First-principles data

Task: estimate the LDA result for triclinic Al4 Ca1 Mg4 N8 Sr1 [P1] (remark: doubtful: it includes the strain energy of another functional's geometry).
Answer: alloy formation enthalpy from the Cm parent compounds CaMg2Al2N4 and SrMg2Al2N4 3.449 meV per atom